First-principles data

tetragonal InPt$_{5}$P (space group P4/mmm, #123), Ag substituting for In (Ag$_\text{In}$), 1 of 4 replaced | PBEsol | density of states within about 0.4 eV of the Fermi energy: 0.339 states/eV per atom
hexagonal TaTiSi$_{2}$ (space group P$\bar{6}$m2, #187) | PBEsol | c$_{13}$: 126.5 GPa | c$_{33}$: 353.1 GPa | c$_{44}$: 124.2 GPa | ν$_{VRH}$: 0.327 | polycrystalline P-wave velocity: 5.759 km s⁻¹ | polycrystalline shear wave velocity: 2.918 km s⁻¹
willemite-II silicon nitride, O substituting for N (O$_\text{N}$), 6.25% O doping | LDA (remark: doubtful) | cell spin magnetic moment: 0.000 μB | maximum local spin moment: 0.000 μB
alpha-aluminum, neutral N interstitial (N$_\text{i}$), calculated in a cell of 27 atoms | SCAN (remark: doubtful: the k-mesh, or the interpolation on it, may be too coarse) | density of states within about 0.4 eV of the Fermi energy: 0.363 states/eV per atom
HfVO4 (space group Cmmm) | HSEsol | theoretical energy gap: 2.37 eV
beta-MnNi, (110) face, thickness t = 6.1 Å | PBEsol | mean nearest-neighbour (NN) spacing: 2.432 Å | slab thickness d between the centres of the outermost atoms: 4.147 Å | minimum nearest-neighbour distance: 2.374 Å
wurtzite SiGe, (10$\bar{1}$0) face, H-terminated 6.8 Å slab | PBE0@PBE | valence band maximum below the vacuum level: 5.27 eV
HfVN2 (space group Pmmn), (001) surface, 15.3 Å film | r²SCAN | work function φ: 3.77 eV